Computed values

At the r2SCAN+U level, the (110) surface of clinopyroxene CaMnSi2O6 (terminated by O over Mn) shows a moment within spheres of topmost atoms (Mn) of 4.02 μB.
At the r²SCAN level, the (100) surface of monoclinic Co1 Fe5 Ge6 [P2/m, No. 10] (terminated by 0.5 Ge (out of FeGe3) over half a layer of FeCo, FeGe2.5 (out of FeGe3) and 2 Fe) shows a moment within spheres of topmost atoms (Fe) of 2.47 μB and a moment within spheres of topmost atoms (Co) of 1.12 μB.